CrCuGeS4 in C2/m, neutral germanium-on-sulfur antisite defect (next to 1 Cr, 1 Cu and 2 Ge), 28 atoms/cell / DFT (LDA) (remark: doubtful: the moment doesn't fit the electron count, so bands are partly filled on this k-mesh) / total spin magnetic moment of the cell 1.256 Bohr magnetons / maximum atom-resolved spin moment 2.898 Bohr magnetons
Al2Sr3P4 in C2/c, titanium dopant on an aluminum site, dopant: Ti, 25% / DFT-PBEsol / total spin magnetic moment of the cell 0.950 Bohr magnetons / maximum atom-resolved spin moment 0.417 Bohr magnetons